In2Al5As7 [R3m]; LDA; theoretical band gap 0.76 eV
LiCuGa2Se2S2 [C2], (010) in-plane biaxial strain of -2.4%; HSE06; theoretical band gap 2.52 eV
SrSbBiO6 [P312]; r²SCAN0; theoretical band gap 4.31 eV
MgSeO4 [I-4], (001) in-plane biaxial strain of +0.75%; MS0; theoretical band gap 4.73 eV